Simulation summary

SnGa2MgN4 (Amm2) | r²SCANh (remark: doubtful: the k-mesh, or the interpolation on it, may be too coarse) | optical reflectivity at a wavelength of 589 nm 17.89 % | index of refraction n for 589 nm light 2.449 | extinction coefficient at 589 nm 0.188
Ni2MnCo3Fe2 (Cmmm) | DFT-LDA (remark: not the ground state; doubtful) | lowest zone-center optical phonon frequency (negative if imaginary) 166.3 cm⁻¹
ordered MgS0.25Se0.5Te0.25 (C2) | SCAN (remark: doubtful: it includes the strain energy of another functional's geometry) | heat of formation -1.36 eV per atom
C8H18N2Se4 (C2/m) | HSE06+D3(BJ) | CBM effective mass 1.32 mₑ